ordered Na₀.₅Li₀.₅YC (space group I4/mmm, #139) by DFT-r2SCAN => V/N 20.4 Å^3/atom
CsSr₂LaRu₄Ir₄Si₄As₄ (space group P4/mmm, #123) by DFT-r2SCAN => V/N 19.8 Å^3/atom
Cs₂La₂S₃ (space group P3̄m1, #164) by rev-vdW-DF2 => V/N 36.1 Å^3/atom
LiMg₁₄Ni₄TcO₂₀ (space group P1̄, #2) by r²SCAN+U => V/N 9.2 Å^3/atom
ordered MgSnAs₀.₅P₁.₅ (space group C2, #5) by r²SCAN+rVV10 => V/N 25.4 Å^3/atom
SrLaPSe (space group P4/mmm, #123) by DFT-r2SCAN => V/N 29.2 Å^3/atom
VAl (space group P4/mmm, #123) by DFT-r2SCAN => V/N 14.8 Å^3/atom
BaTa₁₀W₁₂As₄ (space group P4/mmm, #123) by r²SCAN+rVV10 => V/N 18.2 Å^3/atom
Mg₃Pt₄Au₂Ga₂Bi (space group I4/mmm, #139) by DFT-r2SCAN => V/N 17.1 Å^3/atom
BeSi₂CN₂ (space group Cm, #8) by DFT-HSE06 => V/N 8.9 Å^3/atom
K2MgAlGe2 (space group P-4m2) by DFT-PBEsol => V/N 26.2 Å^3/atom
ordered NiGe₀.₅Si₁.₅ (space group P4̄m2, #115) by DFT-r2SCAN => V/N 13.6 Å^3/atom